GGA-PBEsol gives Rh2CuAl3 (space group P4/mmm) an electronic DOS in a window of about ±0.4 eV centered on the Fermi energy of 0.260 states/eV per atom.